Simulation summary

formula	system	method	remark	principal ¹¹B hyperfine value (smallest in size) [MHz]	principal ¹¹B hyperfine value (middle in size) [MHz]	principal ¹¹B hyperfine value (largest in size) [MHz]	core-polarization part of the isotropic ¹¹B hyperfine coupling [MHz]
w-AlN	complex of a magnesium-for-aluminum substitution and a boron-for-aluminum substitution, charge 0, spin 1/2, about Cs symmetry, nucleus: B with 3 N at 1.47 to 1.54 Å, part of the defect, 2.77 Å from the atom with the most spin	HSE	in a test radical the isotropic part was over 25% off the all-electron value	-0.88	-1.05	1.05	0.85